[RPBE//rev-vdW-DF2] reaction Ti(cyclo[CCHCHCHCH])Cl3* → TiCl3* + cyclo[CCHCHCHCH]* on Si/Ti-terminated C54-TiSi2(131) (axes a < b < c) (remark: this method puts whole depositions too far uphill; an adsorbate's ring lies on the surface, and has nearly left its metal; close to its periodic image, so may depend on the cell's size): ΔE_rxn (species adsorbed separately) = -1.82 eV
[ωB97M-V/SMD//B3LYP-D4] oxalic acid cleavage of the Ga-N bond in Ga(OH)2(H2O)-NHGa(OH)2(H2O), a cluster model of GaN, in aqueous solution, 3 additional explicit water molecules, 1 M etchant, pathway in which the metal first binds the incoming group (remark: this method missed its lab check; rough, as its top isn't a saddle; the metal has fewer neighbors than in many solids, so may react far more easily than its film; the metal may hold too few waters; ωB97M-V's barriers on metals are below measured ones; forms with a further bridge, which can be much lower, were left out): Gibbs free energy barrier at 25 °C (largest rise from the reactants or any preceding minimum) = 77.1 kJ mol⁻¹, decadic logarithm of the Eyring–Polanyi rate per bond in s⁻¹ at 25 °C with etchant at 1 mol dm⁻³ = -0.7
[r²SCAN+rVV10] B-doped silica glass with B/Si = 4/15 (simulated as Si30B8O72), reaction Si-O + HCl → Si-Cl + H-O of one molecule with one Si-O bond, after reaction at a typical 1.61 Å bond between the Si under attack (4 O neighbors) and the leaving O (2 Si neighbors, bond angle 144°) (remark: the glass is a bond-switching model): Bader charge on the attacked Si atom = 3.21 e, leaving O Bader charge = -1.46 e, partial charge (Bader) on the molecule's Cl = -0.76 e, partial charge (Bader) on the transferred H = 0.66 e
[DD-PBE0 on HSE06 geometries] AlN, nearest-neighbor H(i)–Ca(Al) pair, charge -1, spin 1/2, about Cs symmetry, nucleus: Al with 4 N at 1.88 to 1.90 Å, 4.02 Å from the atom with the most spin (remark: this charge is never the stable one): ²⁷Al CQ = 2.01 MHz, local spin population from Voronoi analysis = 0.009 electrons
[PW6B95-D3(BJ)//ωB97X-D3(BJ)] the reactant complex of the gas-phase silylation PtCl2(CO)2 + Si2Cl6 → Pt(SiCl3)Cl(CO)2 + SiCl4, singlet (remark: not checked against measurements): relative enthalpy ΔH at 298 K (isolated reactants taken as zero) = -21.8 kJ mol⁻¹
[r2SCAN] cubic Cu (space group Fm-3m), interstitial N paired with V substituting for Cu, 108-site supercell, pair separation 4.08 Å, 1 common host neighbor, N coordinated by 6 Cu: local magnetic moment on V = 2.02 Bohr magnetons, local magnetic moment on N = 0.00 Bohr magnetons
[HSE06] CuAu-I ordered InGaAs2 (space group P-4m2), nearest-neighbor Va(In)–Sn(In) pair, ordered alloy, lowest-energy configuration for each charge state (remark: the spin is unsure; not checked against measurements): transition level ε(0/-) measured from the VBM = 0.21 eV, ∂(ε(0/-1) − E_VBM)/∂P = -34 meV/GPa, linear pressure coefficient of E_CBM − ε(0/-1) = 138 meV/GPa
[r2SCAN] In-Ga-Zn oxide (amorphous, 4:2:3 metal atomic ratio), O atom (bonded to 2 In and 1 Ga; 3.72 Å from the defect) at an O vacancy holding one H (charge -1; as H on metal; the missing O was bonded to 3 In and 1 Zn; nearest metals In at 2.0 Å, In at 2.0 Å, Zn at 2.3 Å, In at 2.7 Å and Zn at 3.2 Å) (remark: such values missed their lab check; a learned potential made the glass; it may ionize in a larger cell; metals trap two of the electrons, and in HSE06 such forms are almost never as stable as charge +1): electric quadrupole coupling constant C_Q of the O-17 nucleus = 5.11 MHz, asymmetry parameter η of the electric field gradient tensor = 0.13
[r²SCAN-D4//ωB97X-D3(BJ)] the gas-phase oxidative addition Rh(CH2CHCH2)(CO) + SiH2Cl2 → Rh(CH2CHCH2)(SiH2Cl)Cl(CO) (remark: the same calculation in ωB97M-V missed its lab check on transition metals' reaction enthalpies; an atom bridges the metal and another atom in the product): enthalpy of reaction at 298 K = -118.0 kJ mol⁻¹
[r²SCAN+rVV10] La2O3(0001) (hexagonal), starting from the bare surface, with 1.7 O per square nanometre exchanged for 2 Cl apiece, reaction O(surface) + 2 HCl(g) → 2 Cl(surface) + H2O(g), cell area 1.20 nm² (remark: not checked against measurements): ΔEr averaged over coverage from 0 to this value = -2.71 eV, mean reaction energy between 0.8 nm⁻² and this coverage = -2.73 eV
[HSE06] tetragonal HfSiO4 (space group I41/amd), nearest-neighbor Ti(Hf)–F(O) pair, charge 0, spin 1/2, about Cs symmetry, nucleus: Si with 4 O at 1.62 to 1.63 Å, 3.45 Å from the atom with the most spin (remark: the isotropic part lacks core polarization): isotropic part of the ²⁹Si hyperfine tensor = -5.48 MHz, axial spin-dipolar term b of the ²⁹Si A-tensor (A∥ = a_iso + 2b) = -0.67 MHz
[HSE06] zinc-blende InP (space group F-43m), Be on In's site next to S on P's site, in its lowest form at each charge: relaxation volume ΔV_rel of the 0 charge state = -23.9 Å3, formation energy sensitivity to equibiaxial tensile strain in the (001) plane for the defect with charge 0, ∂E_form/∂ε = 96 meV/%, minimum ∂E_form/∂ε over orientations, uniaxial tension along [110] with lateral relaxation, charge state 0 = 44 meV/%, strain sensitivity of the defect formation energy under [110] uniaxial tensile stress, signed maximum over orientations (q = 0) = 51 meV/%